DFT results

At the r2SCAN level, tetragonal CaAg2CuF8 in I-4 shows a density of states within about 0.4 eV of the Fermi energy of 0.279 states/eV per atom, a spin polarization around the Fermi energy of 54.34 % and a maximum atom-resolved spin moment of 0.660 μB.
According to r2SCAN, Mo2Co3Si in P63/mmc (remark: doubtful: two programs disagree under PBEsol) has a density of states within about 0.4 eV of the Fermi energy of 1.076 states/eV per atom.